According to vdW-DF, C14H14PtO16 (P-1) (remark: doubtful) has a hole effective mass (harmonic mean over directions) of 6.401 m_0.

According to r²SCAN, Cu6BiSbSe8 (Amm2) (+3.6% biaxial strain in the (001) plane, other dimensions held) (remark: doubtful: the average over energy may be far from the value at the Fermi level itself, and can even change the other way) has a N(E) within ~0.4 eV of EF of 0.619 states/eV per atom.

At the HSE06 level, Fe2Pd3Ni3 (Pmmm) (-3% biaxial strain in the (001) plane, other dimensions held) shows a total magnetic moment per atom of 1.3 μ_B/atom.

At the PBEsol level, Cd4Mn6TeS3Se6 (Pm) shows a formation enthalpy of -0.3 eV/atom.

At the r2SCAN+D3(BJ) level, Sb2SSe2 (R3m) shows a hole effective mass (harmonic mean over directions) of 0.699 m_0.

At the SevenNet-l3i5 (machine-learned potential) level, LuBiO2 (R-3m) shows a formation enthalpy of -2.5 eV/atom.

According to vdW-DF-cx, La2NiO4 (I4/mmm) (remark: not the ground state) has a total magnetic moment per atom of 0.1 μ_B/atom.

At the HSE06 level, LiScO2 (R-3m) shows a formation enthalpy of -3.0 eV/atom.

At the vdW-DF-C09 level, SbInPAs (R3m) (remark: doubtful: the cells may differ in a second way, such as a distortion that only some of them made, so their differences needn't come from the stated change) shows a N(E) within ~0.2 eV of EF of 0.200 states/eV per atom and a mean Fermi velocity ⟨vF⟩ of 4.729 10⁵ m/s.

According to r2SCAN+D3(BJ), CClN (Pmmn) (at 4.5 GPa) has a hole effective mass (harmonic mean over directions) of 1.870 m_0.

At the r2SCAN+rVV10 level, H4CuO2Cl2 (Pmna) (at 2.5 GPa) (remark: doubtful) shows a hole effective mass (harmonic mean over directions) of 3.473 m_0.

According to PBEsol, LaPd2Ga (P6_3/mmc) has a cell volume per atom of 20 Å³/atom.

At the HSE06 level, BiTlF6 (Fm-3m) (+1.2% uniaxial strain along [001]) shows a calculated direct gap Eg,dir of 4.319 eV, a strain energy of 1.413 meV/atom and a uniaxial stress (+ tensile, − compressive) of 1.986 GPa.

According to MS1, MoB-type WB (+1% biaxial strain in the (110) plane) has a N(E) within ~0.2 eV of EF of 0.299 states/eV per atom.

At the PBEsol level, HfTi5C4 (P3m1) (at 12 GPa) shows a calculated energy gap of 0.0 eV.

At the PBEsol level, MnCoPt2Ni2 (P2/m) shows a lowest optical phonon frequency at Γ (imaginary shown as negative) of 71.74 cm-1.

According to PBEsol, CoRh (Pnma) has a formation enthalpy of 0.1 eV/atom.

According to WC, Cu2TiS2Te (Imm2) (remark: doubtful: it includes the strain energy of another functional's geometry) has a formation enthalpy of -0.6 eV/atom.

According to TPSSh, Au2CdPbS4 (Pmn2_1) has a calculated energy gap of 0.7 eV.

At the r²SCAN level, Ba2BiSbO6 (Cm) (remark: doubtful) shows an optical constant k at λ = 589 nm of 0.514.

At the HSE06 level, Cu4Ge2TeSSe4 (Cm) (-1% biaxial strain in the (010) plane) shows a cell volume per atom of 22 Å³/atom.

According to PBEsol, SrLa2SnO6 (R-3) has a conduction-band effective mass of 0.48 m_0.

According to rVV10, C3H5F5NNb (Pna2_1) has a cell volume per atom of 13 Å³/atom.

In the lab, CdS (phase not stated) shows an electron mass of 0.2 m_e (isotropic). According to HSE03, cubic CdS (F-43m) has a conduction-band effective mass of 0.16 m_0.

According to PBEsol, InAl2P3 (C2/m) (at 1 GPa) (remark: doubtful) has a hole effective mass (harmonic mean over directions) of 0.334 m_0.

According to BLYP, Mn3Pt (Pm-3n) (spins 120° order) has a total magnetic moment per atom of 0.0 μ_B/atom.

At the r²SCAN level, HfMnIr2 (Fm-3m) shows a cell volume per atom of 16 Å³/atom.

At the PBEsol level, Mg2CdHgSe4 (I-42m) (remark: without LO-TO splitting) shows an ω_max(Γ) of 276 cm-1.

At the PBEsol+SOC level, YZrSbO6 (P312) (remark: doubtful) shows a hole effective mass (harmonic mean over directions) of 2.680 m_0.

According to SevenNet-0 (machine-learned potential), Fe9Co2Mn (P4/mmm) has an elastic stiffness c44 of 111.3 GPa, a Hill-averaged Poisson ratio of 0.416, an isotropic aggregate VP of 6.024 km/s, a vt (polycrystal) of 2.283 km/s and a θD^el of 342.1 K.

According to EAM (force field), AlW4Mo5 (P4/mmm) has a lowest optical phonon frequency at Γ (imaginary shown as negative) of 53.63 cm-1.

At the r²SCAN level, Nb6Pt7 (R-3m) shows a N(E) within ~0.4 eV of EF of 0.829 states/eV per atom, a Hill shear modulus of 85.00 GPa, a Hill Young's modulus EH of 228.7 GPa, an elastic stiffness c11 of 439.9 GPa, an elastic stiffness c12 of 173.1 GPa and an elastic stiffness c13 of 138.8 GPa.